First-principles data

According to r²SCAN, Hf3Mn4Ta in P4/mmm has a μ_0M_s of 0.48 T and a Fermi-level spin polarization of -45 %.
According to r²SCAN+rVV10, Sc3Te4 in C2/m has an average QTAIM atomic volume of Sc of 12.0 Å^3 and an average QTAIM atomic volume of Te of 40.9 Å^3.
According to r²SCAN+rVV10, Pd2SbTe2 in P63/mmc has an average QTAIM atomic volume of Pd of 18.3 Å^3, an average QTAIM atomic volume of Sb of 21.6 Å^3 and an average QTAIM atomic volume of Te of 28.1 Å^3.
At the r²SCAN level, Ca2IrPt3Sn4 in P-4m2 shows a mean net atomic charge of Ca from Bader analysis of 1.46 e, a mean net atomic charge of Ir from Bader analysis of -0.95 e, a mean net atomic charge of Pt from Bader analysis of -1.35 e and a mean net atomic charge of Sn from Bader analysis of 0.52 e.